We ran DFT (r2SCAN) on Sc5Al2Sb (#140) and found that its real permittivity ε′ at 633 nm is -2.8 and its dielectric loss factor ε″ at 633 nm wavelength is 15.
We ran DFT (r2SCAN) on PdSbTe (#198) and found that its real permittivity ε′ at 633 nm is 3.1 and its dielectric loss factor ε″ at 633 nm wavelength is 22.
We ran DFT (r2SCAN) on Zr5S8 (C2/m) and found that its real permittivity ε′ at 633 nm is 2.5 and its dielectric loss factor ε″ at 633 nm wavelength is 3.5.
When Ba3Au3Zn8 (#71) is calculated with DFT (r2SCAN), the real permittivity ε′ at 633 nm is -5.2 and the dielectric loss factor ε″ at 633 nm wavelength is 14.